First-principles data

Compound & System & Functional & Remark & Segregation energy at the most stable site, relative to an interstitial site in bulk NiAl (negative = favourable) [eV] \\
\hline
Σ5 (210)[001] symmetric tilt grain boundary in CsCl-type NiAl containing interstitial B & 1 solute atom per 0.73 nm² & RPBE & not checked against measurements & -2.82 \\